Formula  Symmetry  Theory  Result
K3IBr2  P-3m1, #164  r2SCAN+rVV10  Br quadrupolar coupling magnitude 8.44 MHz; max. NQR freq. (Br) 4.22 MHz
AuHfB  Cmcm, #63  DFT-r2SCAN  B quadrupolar coupling magnitude 0.523 MHz; max. NQR freq. (B) 0.261 MHz
GaPt2Ca2  Immm, #71  DFT-r2SCAN  Ga quadrupolar coupling magnitude 47.4 MHz; max. NQR freq. (Ga) 24.4 MHz
PdNiCo2N  P4/mmm, #123  DFT-r2SCAN  Ni quadrupolar coupling magnitude 5.16 MHz; max. NQR freq. (Ni) 2.58 MHz; EFG Vzz (N) 1.01 ×10²¹ V/m²; quadrupole asymmetry parameter for nitrogen 0.00; N quadrupolar coupling magnitude 0.499 MHz; max. NQR freq. (N) 0.374 MHz
Pd2Sr2Si  Fdd2, #43  DFT-r2SCAN  Pd quadrupolar coupling magnitude 223 MHz; max. NQR freq. (Pd) 61.4 MHz; EFG Vzz (Si) 1.71 ×10²¹ V/m²; quadrupole asymmetry parameter for silicon 0.91
NbMnBa2O6  C2/c, #15  r2SCAN+U  Mn quadrupolar coupling magnitude 25.1 MHz; max. NQR freq. (Mn) 7.29 MHz; EFG Vzz (Nb) 2.30 ×10²¹ V/m²; quadrupole asymmetry parameter for niobium 0.20; Nb quadrupolar coupling magnitude 17.8 MHz; max. NQR freq. (Nb) 2.95 MHz
Sn6Co4Mg  I-42m, #121  DFT-r2SCAN  Co quadrupolar coupling magnitude 25.3 MHz; max. NQR freq. (Co) 5.35 MHz
Na3Br2Cl  Immm, #71  r2SCAN+rVV10  Cl quadrupolar coupling magnitude 1.29 MHz; max. NQR freq. (Cl) 0.695 MHz
CoFe6Ge  R-3m, #166  DFT-r2SCAN  Ge quadrupolar coupling magnitude 4.29 MHz; max. NQR freq. (Ge) 0.715 MHz
C13H11Cl2N2Sb  P21/m, #11  r2SCAN+rVV10  Sb quadrupolar coupling magnitude 933 MHz; max. NQR freq. (Sb) 280 MHz; EFG Vzz (Cl) 9.50 ×10²¹ V/m²; quadrupole asymmetry parameter for chlorine 0.18; Cl quadrupolar coupling magnitude 18.8 MHz; max. NQR freq. (Cl) 9.44 MHz
AlCo2Ge2  P-3m1, #164  DFT-r2SCAN  Al quadrupolar coupling magnitude 14.5 MHz; max. NQR freq. (Al) 4.35 MHz; EFG Vzz (Ge) -11.2 ×10²¹ V/m²; quadrupole asymmetry parameter for germanium 0.00; Ge quadrupolar coupling magnitude 53.1 MHz; max. NQR freq. (Ge) 8.85 MHz
Mg3La2Ba  P4/mmm, #123  DFT-r2SCAN  La quadrupolar coupling magnitude 19.3 MHz; max. NQR freq. (La) 4.14 MHz